Calculated properties

NbNiSi (P4/nmm) | vdW-DF-cx | density of states within about 0.2 eV of the Fermi level 0.807 states/eV per atom
rock-salt InP (Fm-3m), +2.4% uniaxial deformation along [110], cell otherwise fixed | LDA | density of states within about 0.2 eV of the Fermi level 0.556 states/eV per atom | mean Fermi velocity 7.449 10⁵ m/s | energy relative to the unstrained cell 4.748 meV/atom | uniaxial stress, positive in tension 2.965 GPa
La2Cu2AlInGa4 (Pmm2), +1.5% biaxial strain in the (100) plane | mBEEF (remark: doubtful: the cell isn't fully relaxed) | density of states within about 0.2 eV of the Fermi level 0.281 states/eV per atom | energy relative to the unstrained cell 5.507 meV/atom | mean in-plane stress, positive in tension 2.395 GPa
CsTlTaCl6 (P3m1), biaxially strained by +3% in the (0001) plane, cell otherwise fixed | r2SCAN | density of states within about 0.2 eV of the Fermi level 1.190 states/eV per atom | energy relative to the unstrained cell 5.366 meV/atom | mean in-plane stress, positive in tension 1.031 GPa
IrNiCu3Al5 (Cm), applied [100]–[010] shear of +4.5% | r2SCAN | density of states within about 0.2 eV of the Fermi level 0.299 states/eV per atom | energy relative to the unstrained cell 7.215 meV/atom | shear stress 3.707 GPa
Ca3Ag2Ga (P4/mmm), (100) in-plane biaxial strain of -1% | r2SCAN | density of states within about 0.2 eV of the Fermi level 0.571 states/eV per atom | energy relative to the unstrained cell 1.449 meV/atom | mean in-plane stress, positive in tension -0.866 GPa
TiTaRe3 (Fmm2), -3.6% biaxial strain in the (001) plane, other dimensions held | PBEsol | density of states within about 0.2 eV of the Fermi level 0.580 states/eV per atom | energy relative to the unstrained cell 91.65 meV/atom | mean in-plane stress, positive in tension -29.24 GPa
TiPtRu2 (P21/m) | r2SCAN+rVV10 | density of states within about 0.2 eV of the Fermi level 0.924 states/eV per atom
Ti2Ni6B (Fm-3m) | PBEsol | density of states within about 0.2 eV of the Fermi level 1.382 states/eV per atom
Sr2RhAl (R3m) | N12 | density of states within about 0.2 eV of the Fermi level 0.711 states/eV per atom | mean Fermi velocity 3.931 10⁵ m/s
TiMoCo6 (P-6m2), at 16 gigapascals | r2SCAN | density of states within about 0.2 eV of the Fermi level 0.738 states/eV per atom
Sr2RhMnN (P4/mmm) | r2SCAN | density of states within about 0.2 eV of the Fermi level 0.547 states/eV per atom | spin polarisation near the Fermi level -17.71 % | shear modulus (Hill average) 34.04 GPa | Young's modulus (Hill average) 86.35 GPa | elastic constant C11 102.4 GPa | elastic constant C12 11.11 GPa
W2Ag (Fmmm) | PBEsol | density of states within about 0.2 eV of the Fermi level 0.695 states/eV per atom | mean Fermi velocity 5.171 10⁵ m/s
Fe6GaGe (P4/mmm), (001) in-plane biaxial strain of -1.5% | PBEsol | density of states within about 0.2 eV of the Fermi level 0.544 states/eV per atom | spin polarisation near the Fermi level -57.11 % | largest spin moment on one atom 2.257 μB | magnetocrystalline anisotropy (positive for an easy axis) 0.002 meV/atom | magnetocrystalline anisotropy per volume (positive for an easy axis) 0.022 MJ/m³ | orbital moment of the most magnetic element 0.059 μB
LaZnGa3 (I-4m2), applied [100]–[001] shear of +5.4% | rSCAN | density of states within about 0.2 eV of the Fermi level 0.227 states/eV per atom
PtTaNbTe6 (Cm), (001) in-plane biaxial strain of +3% | vdW-DF-C09 | density of states within about 0.2 eV of the Fermi level 0.286 states/eV per atom
Sc2PdSb3 (P-4m2), (001) in-plane biaxial strain of -1.5% | optB88-vdW | density of states within about 0.2 eV of the Fermi level 0.599 states/eV per atom
FeIrCuZn (F-43m) | LDA (remark: doubtful: the average over energy may be far from the value at the Fermi level itself, and can even change the other way) | density of states within about 0.2 eV of the Fermi level 0.780 states/eV per atom
Co3AgCu4 (Pmm2) | PBEsol | density of states within about 0.2 eV of the Fermi level 0.768 states/eV per atom | spin polarisation near the Fermi level -56.67 % | largest spin moment on one atom 1.562 μB
TiNb2AlC3 (R3m) | OFR2 | density of states within about 0.2 eV of the Fermi level 0.629 states/eV per atom
Ca5Pb4Al (P4/mmm) | r2SCAN+SOC | density of states within about 0.2 eV of the Fermi level 0.370 states/eV per atom
Zr2BiAs (R-3m) | LDA | density of states within about 0.2 eV of the Fermi level 0.425 states/eV per atom | mean Fermi velocity 3.854 10⁵ m/s
TiRuAs (P-62m) | r2SCAN | density of states within about 0.2 eV of the Fermi level 0.724 states/eV per atom
PbSiC2 (Pmm2), on the lattice of SnSiC2 | rev-vdW-DF2 | density of states within about 0.2 eV of the Fermi level 0.309 states/eV per atom